Computed values

compound & symmetry & theory & remark & result \\
\hline
In$_{2}$PdY & Cmcm & GGA-PBEsol & - & density 8.24 g/cm³; states at Fermi level 0.43 per eV per atom \\
PbIn2Zr2S4 & P-3m1 & r2SCAN+rVV10, for the best-conducting or the mean polarisation & above a zero of ε1 at 4.05 eV that is too damped to count & energy of the lowest plasmon for the best-conducting or the mean polarisation 17.30 eV \\